At the DFT-r2SCAN level, an O atom (bonded to 4 In; 3.75 Å from the defect) at an O vacancy holding two H (charge 0; as two H on metals; the missing O was bonded to 2 In and 1 Zn; nearest metals Zn at 2.0 Å, In at 2.2 Å, In at 2.5 Å, Zn at 2.7 Å and In at 3.5 Å) in amorphous In-Zn oxide (In:Zn = 5:1) (remark: such values missed their lab check; a learned potential made the glass; includes a lasting rearrangement of the glass; the sign means little, as η is near 1) shows a ¹⁷O QCC (C_Q) of 2.51 MHz and an electric field gradient asymmetry parameter of 0.95.
At the DFT-r2SCAN level, an O atom (bonded to 1 In and 2 Ga; 2.81 Å from the defect) at an O vacancy holding two H (charge 0; as two H on metals; the missing O was bonded to 1 In and 2 Ga; nearest metals Ga at 1.8 Å, In at 2.2 Å, Ga at 2.4 Å, Ga at 3.4 Å and Ga at 3.8 Å) in In-Ga-Zn oxide (amorphous, 2:3:1 metal atomic ratio) (remark: such values missed their lab check; a learned potential made the glass) shows a ¹⁷O QCC (C_Q) of 5.20 MHz and an electric field gradient asymmetry parameter of 0.50.